Calculated properties

formula	space group	system	method	result
Al3AsSb2	Imm2	at 4.5 GPa	MGGAC	calculated band gap 1.68 eV
Ag7Pt	Fm-3m	-	BEEF-vdW	volume per atom 18.1 Å³/atom